DFT results

- BCrV (Pnma): DFT (r2SCAN) permittivity at 633 nm (ε1) 4.3, permittivity at 633 nm (ε2) 28